Ga5 Pt1 Sc3 (P$\bar{6}$2m), neutral antisite Ga on the Sc sublattice (Ga$_\text{Sc}$), cell size N$_{atoms}$ = 27 | HSE | density of states within about 0.4 eV of the Fermi energy 0.209 states/eV per atom
(10$\bar{1}$0)-oriented Au1 Si1 Y1 surface (P$\bar{6}$2m), slab thickness = 12.0 Å | HSE | theoretical E$_{gap}$ 0.00 eV
(110)-oriented Pd3 Pt5 surface (P4/mmm), slab thickness = 9.8 Å | HSE | work function 5.50 eV
(11$\bar{2}$0)-oriented Cu1 Sr1 surface (R$\bar{3}$m), slab thickness = 4.3 Å | PET-MAD-S 1.6 (machine-learned potential) | surface energy 0.70 J/m^2